Simulation summary

Formula & Case & Theory & Remark & Result \\
\hline
CHCCHCHCC adsorbed at the (011) face of PtSi with Si termination (axis convention b < a < c) & - & rev-vdW-DF2 & - & shortest C–Si bond length between adsorbate and surface 1.81 Å; largest C-C bond length inside the adsorbate 1.45 Å; length of the longest C-H bond within the adsorbed species 1.10 Å \\
cyclo[CCCCHCH] adsorbed on Sc/Si-terminated ScSi(010) (axes c < a < b) & - & rev-vdW-DF2 & - & shortest C–Si bond length between adsorbate and surface 1.90 Å; shortest C–Sc bond length between adsorbate and surface 2.16 Å; largest C-C bond length inside the adsorbate 1.48 Å; C-H bond length of the adsorbed species 1.09 Å \\
CH2CHC adsorbed on Si-terminated TaSi2(10-12) & - & rev-vdW-DF2 & the surface itself rearranges & shortest C–Si bond length between adsorbate and surface 1.87 Å; shortest C–Ta bond length between adsorbate and surface 2.20 Å; largest C-C bond length inside the adsorbate 1.50 Å; length of the longest C-H bond within the adsorbed species 1.11 Å \\
CCCC adsorbed on Ni/Si-terminated NiSi(111) & - & rev-vdW-DF2 & - & shortest C–Si bond length between adsorbate and surface 1.83 Å; shortest C–Ni bond length between adsorbate and surface 1.98 Å; largest C-C bond length inside the adsorbate 1.46 Å \\
CHNH adsorbed on Si-terminated Mo5Si3(110) & - & rev-vdW-DF2 & - & shortest C–Si bond length between adsorbate and surface 1.90 Å; shortest C–Mo bond length between adsorbate and surface 2.29 Å; shortest N–Mo bond length between adsorbate and surface 2.10 Å; C-H bond length of the adsorbed species 1.10 Å; C-N bond length of the adsorbed species 1.37 Å; N-H bond length of the adsorbed species 1.03 Å \\
surface-bound CHC(CH)CH on (10$\bar{1}$1)-oriented hexagonal MoSi$_2$ with silicon termination & - & rev-vdW-DF2 & - & shortest C–Si bond length between adsorbate and surface 1.84 Å; shortest C–Mo bond length between adsorbate and surface 2.31 Å; length of the longest C-H bond within the adsorbed species 1.10 Å; largest C-C bond length inside the adsorbate 1.49 Å \\
HCHO adsorbed on the (111) facet of NiSi$_2$ with Si as the terminating layer & - & rev-vdW-DF2 & - & shortest C–Si bond length between adsorbate and surface 1.99 Å; shortest O–Si bond length between adsorbate and surface 1.69 Å; C-H bond length of the adsorbed species 1.10 Å; C-O bond length of the adsorbed species 1.45 Å \\
C$_2$H$_2$* on Si-terminated TiSi$_2$(021) (C49 phase, cell with a < c < b) & - & rev-vdW-DF2 & - & shortest C–Si bond length between adsorbate and surface 1.87 Å; shortest C–Ti bond length between adsorbate and surface 2.46 Å; C-H bond length of the adsorbed species 1.10 Å; intra-adsorbate C–C bond length 1.39 Å \\
cyclo[CH2CH2CH2CHCH] adsorbed on Si-terminated MnP-type RhSi(011) (axes b < a < c) & - & rev-vdW-DF2 & - & shortest C–Si bond length between adsorbate and surface 1.95 Å; largest C-C bond length inside the adsorbate 1.59 Å \\
CH2CH adsorbed on Co/Si-terminated CoSi2(110) & - & rev-vdW-DF2 & - & shortest C–Si bond length between adsorbate and surface 1.87 Å; shortest C–Co bond length between adsorbate and surface 2.07 Å; length of the longest C-H bond within the adsorbed species 1.10 Å; intra-adsorbate C–C bond length 1.41 Å \\
CO adsorbed on bare Si0.5Ge0.5(100), with buckled dimers (p(2×2)) & coverage 0.82 per nm², intact & r²SCAN+rVV10 & one random arrangement of the alloy & shortest bond from adsorbate C to surface Si 1.84 Å; largest change in d(C–O) from the free to the adsorbed molecule 0.013 Å \\
C_ad on the Si-terminated (112) facet of tetragonal WSi$_2$ & - & rev-vdW-DF2 & the surface itself rearranges & shortest C–Si bond length between adsorbate and surface 1.80 Å; shortest C–W bond length between adsorbate and surface 2.09 Å \\